{"compound": "rhombohedral scandium indium gallium oxide Sc2InGaO6", "space_group": "R3", "system": "+0.75% axial strain in the [11-20] direction", "method": "mBJ", "remark": "doubtful", "reciprocal of the direction-averaged inverse hole effective mass [mₑ]": 2.523}
{"compound": "CeNF", "space_group": "R-3m", "system": "+1.8% shear strain between [1-100] and [0001]", "method": "r2SCAN meta-GGA", "remark": "doubtful", "reciprocal of the direction-averaged inverse hole effective mass [mₑ]": 1.444}
{"compound": "CH7P7O4", "space_group": "Pc", "system": "+1% biaxial strain in the (100) plane", "method": "rVV10", "remark": "doubtful", "reciprocal of the direction-averaged inverse hole effective mass [mₑ]": 1.187}
{"compound": "monoclinic W3Se3S2Te", "space_group": "Cm", "system": "shear strain of +6.75% between the [100] and [010] directions", "method": "DFT (PBEsol)", "reciprocal of the direction-averaged inverse hole effective mass [mₑ]": 0.901}